DFT results

CHCHCCHCHCHCCH(ads) → CHCHCCHCHCHCC(ads) + H(ads) on the Rh(100) surface was studied in rev-vdW-DF2 (remark: this method missed its lab check), where its activation barrier relative to the adsorbed reactant equals 0.85 eV.
Within RPBE//rev-vdW-DF2, the acac* → CH3CCHC(CH3)O* + O* step on an Al-terminated NiAl(100) slab (acac: acetylacetonate) is found to have an activation barrier relative to the adsorbed reactant of 0.22 eV.
Within optB88-vdW//rev-vdW-DF2, MoN(PF3)2* → MoN(PF3)* + PF3* on the Mo/N-terminated β-Mo2N(001) surface (remark: the same calculation in rev-vdW-DF2 missed its lab check; the barrier may be too low, as DFT didn't follow the whole path; an earlier saddle may be higher) is found to have an activation barrier relative to the adsorbed reactant of 0.82 eV.
the decomposition of AlH(CH3)2* to AlH(CH3)* + CH3* on Cl-covered Al/Sc-terminated Al3Sc(111) at 8.6 Cl/nm² (periodic surface cell of 1.16 square nanometres) was studied in r2SCAN+rVV10//rev-vdW-DF2 (remark: the same calculation in rev-vdW-DF2 missed its lab check on clean surfaces' barriers), where its activation barrier relative to the adsorbed reactant equals 1.14 eV.
Al(C2H5)F(a) → Al(C2H5)(a) + F(a) on the Al-terminated (10-11) face of Ni2Al3 was studied in optB88-vdW//rev-vdW-DF2 (remark: the same calculation in rev-vdW-DF2 missed its lab check), where its activation barrier relative to the adsorbed reactant equals 0.13 eV.
the elementary step IrO(acac)* → O* + Ir(acac)* over Ir(100) (acac: acetylacetonate) was studied in optB88-vdW//rev-vdW-DF2 (remark: the same calculation in rev-vdW-DF2 missed its lab check), where its activation barrier relative to the adsorbed reactant equals 0.68 eV.
the reaction Hhfac* → hfac* + H* on Al/Cu-terminated θ-CuAl2(101) (Hhfac: hexafluoroacetylacetone (enol), hfac: hexafluoroacetylacetonate) was studied in rev-vdW-DF2 (remark: this method missed its lab check; the surface itself rearranges), where its activation barrier relative to the adsorbed reactant equals 0.71 eV and its transition-state energy relative to the gas-phase reactant equals -1.15 eV.
the reaction Ru(EtCp)(dmpd)* → Ru(dmpd)* + (EtCp)* on Ru(0001) precovered with 7.5 CO per nm² (1.59 nm² cell, dmpd: 2,4-dimethylpentadienyl) was studied in r2SCAN+rVV10//rev-vdW-DF2 (remark: the same calculation in rev-vdW-DF2 missed its lab check on clean surfaces' barriers; a lower path may have been missed; the saddle is mainly another motion than the bond's breaking), where its activation barrier relative to the adsorbed reactant equals 0.93 eV.
SiFCH3(ads) → CH3(ads) + SiF(ads) on Mo/Si-terminated t-MoSi2(110) was studied in RPBE//rev-vdW-DF2, where its activation barrier relative to the adsorbed reactant equals 0.85 eV.
the reaction Hf(NH3)(Cp)* → Hf(NH2)(Cp)* + H* on Hf/N-terminated HfN(100) was studied in rev-vdW-DF2 (remark: this method missed its lab check; the barrier may be too low, as DFT didn't follow the whole path), where its activation barrier relative to the adsorbed reactant equals 0.27 eV.
the splitting of Si3H8* into SiH3SiH2* and SiH3* on the silicon-terminated (10-12) face of NbSi2 already carrying 6.5 adsorbed bromine atoms per square nanometer (periodic surface cell of 1.53 square nanometres) was studied in RPBE//rev-vdW-DF2 (remark: the surface itself rearranges; an adsorbed state may be short-lived; the layer rearranges into a higher form than its reference, and a lower one may exist; only an estimate, as no saddle converged; the reactant is unbound in this method, so this means little), where its activation barrier relative to the adsorbed reactant equals 3.50 eV.
Within rev-vdW-DF2, the reaction Co(CO)3(NO)* → Co(CO)2(NO)* + CO* on Si-terminated CoSi2(111) precovered with 5.4 I per nm² (1.12 nm² cell) (remark: this method missed its lab check on clean surfaces' barriers; DFT didn't follow the whole path) is found to have an activation barrier relative to the adsorbed reactant of 0.72 eV and a transition-state energy relative to the gas-phase reactant of 0.42 eV.
HCOOH* → HCOO* + H* on Mo(110) precovered with 3.6 PF3/nm² (periodic surface cell of 1.12 square nanometres) was studied in r2SCAN+rVV10//rev-vdW-DF2 (remark: the same calculation in rev-vdW-DF2 missed its lab check on clean surfaces' barriers), where its activation barrier relative to the adsorbed reactant equals 0.79 eV, its Ea of the reverse step, with the products adsorbed apart as the reference equals 1.91 eV and its change in transition-state energy from the clean surface, with both energies relative to the gas equals 0.02 eV.
the splitting of adsorbed SiCl4 into adsorbed SiCl3 and one chlorine adatom on Si-terminated NiSi2(111) with silicon predeposited at an areal density of 15.6 atoms/nm² (periodic surface cell of 1.15 square nanometres) was studied in RPBE//rev-vdW-DF2 (remark: the reactant is unbound in this method, so this means little), where its activation barrier relative to the adsorbed reactant equals 1.04 eV.
Within r2SCAN+rVV10//rev-vdW-DF2, SiHCl(ads) → SiH(ads) + Cl(ads) on NiSi(010) (Ni/Si termination, b < a < c) (remark: the same calculation in rev-vdW-DF2 missed its lab check; the saddle is mainly another motion than the bond's breaking) is found to have an activation barrier relative to the adsorbed reactant of 0.57 eV.
Within rev-vdW-DF2, the reaction Ru(Me-amd)2(CO)2* → Ru(Me-amd)2(CO)* + CO* on Al-terminated RuAl(100) precovered with 13.6 H per nm² (1.61 nm² cell, Me-amd: N,N'-dimethylacetamidinate) (remark: this method missed its lab check on clean surfaces' barriers; the barrier may be far too high, as the path may not begin at the reactant's lowest pose; the saddle is mainly another motion than the bond's breaking) is found to have an activation barrier relative to the adsorbed reactant of 1.47 eV, a transition-state energy relative to the gas-phase reactant of -2.07 eV and a change in transition-state energy from the clean surface, with both energies relative to the gas of -0.81 eV.
N–O bond cleavage in adsorbed NO on Pt(111), leaving N* and O* was studied in optB88-vdW//rev-vdW-DF2 (remark: the same calculation in rev-vdW-DF2 missed its lab check), where its activation barrier relative to the adsorbed reactant equals 2.08 eV.
hydrogen loss from adsorbed Ti(CH3)Cl3 (Ti(CH3)Cl3* → Ti(CH2)Cl3* + H*) on the Si/Ti-terminated C54-TiSi2(131) slab with bulk axes a < b < c was studied in r2SCAN+rVV10//rev-vdW-DF2 (remark: the same calculation in rev-vdW-DF2 missed its lab check; a lower path, on which other bonds change too, may exist; it probably has a faster way to split), where its activation barrier relative to the adsorbed reactant equals 1.39 eV and its transition-state energy relative to the gas-phase reactant equals -1.85 eV.
Within r2SCAN+rVV10//rev-vdW-DF2, the Ir(CH2CHCH2)* → Ir(CH2CHCH)* + H* elementary reaction on Si-terminated IrSi ((011) facet, axes b < a < c) with an Cl precoverage of 2.5 per nm² (periodic surface cell of 1.57 square nanometres) (remark: the same calculation in rev-vdW-DF2 missed its lab check on clean surfaces' barriers; the barrier may be too low, as DFT didn't follow the whole path) is found to have an activation barrier relative to the adsorbed reactant of 2.10 eV, an Ea of the reverse step, with the products adsorbed apart as the reference of 1.70 eV and a change in transition-state energy from the clean surface, with both energies relative to the gas of 0.41 eV.
SiHI3(a) → SiHI2(a) + I(a) on the Si-terminated (110) face of Mo5Si3 was studied in rev-vdW-DF2 (remark: this method missed its lab check; it probably has a faster way to split; DFT didn't follow the whole path), where its activation barrier relative to the adsorbed reactant equals 0.17 eV and its transition-state energy relative to the gas-phase reactant equals -0.71 eV.
Within RPBE//rev-vdW-DF2, *SiHF2 → *SiF2 + *H on the Si/Ti-terminated Ti5Si3(0001) facet (remark: the program warned about an electronic state) is found to have an activation barrier relative to the adsorbed reactant of 0.62 eV.